Na3Np3ZrS8 [R-3m] was studied in r2SCAN, where its theoretical band gap equals 0.3 eV.
Within r2SCAN+rVV10, SrLaO2I [Cmcm] is found to have a theoretical band gap of 3.8 eV.
YHBrCl [P-6m2] was studied in HSE06, where its theoretical band gap equals 4.9 eV.
ordered SnTe0.2Se0.8 [I4] was studied in HSE06, where its theoretical band gap equals 0.5 eV. In experiments on SnTe0.2Se0.8 (alloy, Pnma), the optical gap is 0.6 eV (298 K, Te content approximately 20%, near solubility limit).
Within HSE06, K2PtCl6-type Cs2TcCl6 is found to have a theoretical band gap of 3.3 eV.
RbCeTe2 [R-3m] was studied in HSE06, where its theoretical band gap equals 2.3 eV.
Within r2SCAN, SrAgGa2Si [Imm2] is found to have a theoretical band gap of 0.0 eV.
Within HSE06, Ca6SnO8 [Fm-3m] is found to have a theoretical band gap of 4.9 eV.
Within HSE06, K2CaCu6O2(AsO4)4 [C2] is found to have a theoretical band gap of 3.5 eV.
La4PtSe2S [P2/m] was studied in HSE06, where its theoretical band gap equals 0.0 eV.
Cs3ErY2Te6 [C2/m] was studied in HSE06 (remark: 4f levels left out), where its theoretical band gap equals 1.9 eV.
Within HSE06, Na2LaCeSe4 [P2/m] is found to have a theoretical band gap of 2.9 eV.